Simulation summary

* isolated slab with 8 metal-atom layers built from bulk ferroelectric Pca21 ZrO2 in the (110) orientation, polar axis c, 1×2 cell, bare: r²SCAN+rVV10 (remark: not checked against measurements) polar displacement at the film centre normalised to bulk, projected on the bulk polarisation direction 96 %, mid-film cation–anion polar displacement (in-plane magnitude) 0.278 angstrom, abs. OOP polar displacement, cations vs. anions, film center 0.000 angstrom
* amorphous 3:1:1 indium-gallium-zinc oxide, O atom (bonded to 3 In and 1 Ga; 3.03 Å from the defect) at an O vacancy (charge 0; the missing O was bonded to 3 In; nearest metals In at 1.9 Å, In at 1.9 Å, In at 2.0 Å, Ga at 3.5 Å and In at 3.8 Å): DFT-r2SCAN (remark: such values missed their lab check; a learned potential made the glass) ¹⁷O quadrupole coupling constant (C_Q) -2.69 MHz, quadrupolar asymmetry 0.55
* the gas-phase dissociative electron attachment e⁻ + PhEt → Ph⁻ + C2H5, parent molecule: ethylbenzene: CCSD(T)//ωB97X-D3(BJ) (remark: not checked against measurements) 0 K thermochemical limit for the reaction 3.23 eV
* gas-phase dissociative ionization e⁻ + GeHEt → GeEt⁺ + H + 2 e⁻: CCSD(T)//ωB97X-D3(BJ) (remark: not checked against measurements) 0 K thermochemical limit for the reaction 9.80 eV
* isolated neutral B–W atom pair, lowest electronic state found, spin-unrestricted: scalar-relativistic r²SCAN ⟨S²⟩ at 1.6 Å 3.77, ⟨S²⟩ at 1.8 Å 3.80
* the aqueous cleavage of the Si-O bond of Si(OH)-O at a corner of the prism Si6O9, on the edge between its two triangles, whose other corners bear H (a cluster model of SiO2) by F⁻, 3 further explicit waters, etchant at 1 mol/L, associative path: ωB97M-V/SMD//B3LYP-D4 (remark: this method missed its lab check) ΔE‡_elec(gas) contribution to ΔG‡ (25 °C) -116.2 kJ mol⁻¹, contribution of implicit solvation to the free energy of activation at 25 °C 97.5 kJ mol⁻¹, zero-point vibrational energy (ZPVE) contribution to the Gibbs energy of activation at 25 °C 14.6 kJ mol⁻¹, thermal enthalpy term ΔH‡_therm of the Gibbs energy of activation at 25 °C -4.7 kJ mol⁻¹, entropic barrier −TΔS‡ at 25 °C 67.8 kJ mol⁻¹
* 3C-SiC (F-43m), O on C's site next to P on Si's site, in its lowest form at each charge: DD-r²SCAN (remark: the pair may not be bound; not checked against measurements) relaxation volume for q = +3, EF at the VBM -1.7 Å^3, V_rel (q = +3, EF = CBM) -2.6 Å^3, strain derivative of the defect formation energy, dE_f/dε, for biaxial tension in the (001) plane, q = +3, EF at the VBM 34 meV/%, dE_f/dε for uniaxial stress ∥ [110] (ε > 0 in tension, q = +3, EF = E_VBM, min. over orientations) -27 meV/%, formation energy change per unit tensile strain under [110] uniaxial stress, highest value over orientations, q = +3, EF at the valence band maximum 62 meV/%
* gas-phase reaction tmeda → CH3N(CH3)CH2CH2 + N(CH3)2, tmeda: tetramethylethylenediamine: a collision-limit estimate on ωB97M-V//PBE0-D3(BJ) with Lindemann falloff (remark: not checked against measurements) upper-limit log10 k (k in s⁻¹) at 300 °C with 100 Pa of N2 as bath gas -7.9
* a Si dangling bond (backed by three Si) near the interface of HfO2 on Si(001), 0.7 Å into the Si from interface 2, the lower (001) face of Si against HfO2, total charge 0, reaction: Si• + NH3 → Si-NH2 + H: HSE06 + transition-state theory with a kT/h prefactor (remark: one path at one site in one model; the released atom ends up bonded, not free; more than one step, with one saddle converged; not checked against measurements) log10(kf/s⁻¹) with zero-point energy correction at 125 °C 2.2, log10(kf/s⁻¹) with zero-point energy correction at 400 °C 6.8, zero-point-corrected log10 of the reverse reaction rate in s⁻¹ at 125 °C -1.2, zero-point-corrected log10 of the reverse reaction rate in s⁻¹ at 400 °C 4.8
* CuAu-ordered GaAlAs2 (P-4m2), Er on Al's site, an ordered alloy, in the growth that favours it most, with chemical potentials relative to the elements of -2.62 eV for Er and -0.34 eV for Al: r²SCAN with HSE06 band edges (remark: the guest's 4f shell is frozen; not checked against measurements) E_form at the VBM (q = 0) 2.12 eV, midgap formation energy 2.12 eV
* AlH–N(CH3)2 bond cleavage in adsorbed AlH(N(CH3)2), leaving AlH* and N(CH3)2*, on the Al/Ni-terminated (110) surface of NiAl: harmonic transition-state theory on optB88-vdW//rev-vdW-DF2 (remark: the same calculation in rev-vdW-DF2 missed its lab check on barriers) lg(k_fwd/s⁻¹) at 200 °C 1.6, lg(k_fwd/s⁻¹) at 300 °C 3.5, lg(k_fwd/s⁻¹) at 400 °C 4.9, log10 of the reverse reaction rate per site in s⁻¹ at unit coverages and 300 °C 10.0
* Al (Fm-3m), cleavage through a sheet of Os on Al sites in the (111) plane, 3.63 Os per nm² or 1 per 4 primitive cells of the plane, neutral cell, cut between atomic planes 2.30 Å apart: PBEsol on rescaled r²SCAN geometries (remark: not checked against measurements) change in rigid work of separation per Os atom relative to the pure crystal 0.93 eV, ideal cleavage strength (rigid separation, estimated at the opening where the r2SCAN stress peaks) 16.4 GPa, relative change in maximum cleavage stress with respect to the pristine crystal, estimated at the separation where the r²SCAN traction peaks 35.1 %